Calculated properties

Compound; Space group; Method; Shear modulus [GPa]; Young's modulus of elasticity [GPa]; Poisson ratio; Volumetric mass density [g/cc]; Bulk modulus (K) [GPa]; Universal anisotropy index (5G_V/G_R + K_V/K_R − 6)
NiSnSb; Pmn21; r2SCAN; 31.2; 83.8; 0.34; 7.95; 86.4; 13